First-principles data

| crystal | case | theory | remark | lg(k/s⁻¹) for the reaction starting from the adsorbed state, 250 °C |
|---|---|---|---|---|
| SiOCH, modeled as methylated amorphous SiO<sub>2</sub> with 2.8 Si-CH<sub>3</sub> and 1.4 OH per nm² | reaction acetone → C3H6O(CH3)* (in which the surface's Si-C bond parts, with what it took from the surface in brackets), 1.45 nm² cell, gas at 10 Pa | transition-state theory on optB88-vdW//r²SCAN+rVV10 | r2SCAN+rVV10 missed its lab check on sticking probabilities; one patch of a glass that a learned potential made; the slab may have a lower form; with estimated vibrations | -17.3 |